Calculated properties

Q: What does r2SCAN+rVV10 give for yttrium copper aluminum phosphide (YCuAlP) in R3m?
A: The computed energy gap is 0.00 eV.

Task: estimate the DFT-r2SCAN result for strontium tungsten oxide (SrW₂O₇) in P-1.
Answer: computed energy gap 1.07 eV